DFT results

Q: What does HSE06 with spin–orbit coupling give for n-type carriers in monoclinic Ca5SeS4 (space group C2/m)?
A: The Seebeck coefficient S at room temperature and doping concentration 1e+18 cm⁻³ is -494 μV/K, the Seebeck coefficient S at room temperature and doping concentration 1e+19 cm⁻³ is -298 μV/K, the Seebeck coefficient S at room temperature and doping concentration 1e+20 cm⁻³ is -123 μV/K and the Seebeck coefficient S at room temperature and doping concentration 1e+21 cm⁻³ is -34 μV/K.

Q: What does r2SCAN meta-GGA give for cubic Mn5GaSe8 (space group F-43m) (remark: without LO-TO splitting)?
A: The maximum zone-center phonon frequency (no LO-TO splitting) is 256 cm⁻¹.